Calculated properties

Q: What does PBEsol on HSE06 geometries give for the V_Al–Zn_Al complex in AlN (charge -1, spin 3/2, about Cs symmetry, nucleus: Al with 4 N at 1.83 to 1.90 Å, 3.86 Å from the atom with the most spin, mean of 2 alike)?
A: The quadrupole coupling eQVzz/h of ²⁷Al is -6.36 MHz and the net spin on the atom (in its Voronoi cell) is 0.005 electrons.

Task: estimate the DD-PBE0 on HSE06 geometries result for the Hg_Al defect in alpha-Al2O3 (R-3c, No. 167) (charge +1, spin 1, about C3 symmetry, nucleus: Al with 6 O at 1.84 to 1.98 Å, 3.27 Å from the atom with the most spin, mean of 3 alike).
Answer: quadrupole coupling eQVzz/h of ²⁷Al 2.64 MHz and net spin on the atom (in its Voronoi cell) -0.001 electrons